{"formula": "vacant O site in amorphous InGaZnO₄ (270 K/ps quench)", "case": "averaged over samples", "xc": "DD-PBE0 + transition-state theory with r2SCAN prefactors", "remark": "a learned potential made the glass; not checked against measurements", "log₁₀(D / cm² s⁻¹) in charge state +2 at 100 °C": -21.1, "log₁₀(D / cm² s⁻¹) in charge state +2 at 200 °C": -16.9, "log₁₀(D / cm² s⁻¹) in charge state +2 at 300 °C": -14.1, "log₁₀(D / cm² s⁻¹) in charge state +2 at 400 °C": -12.2}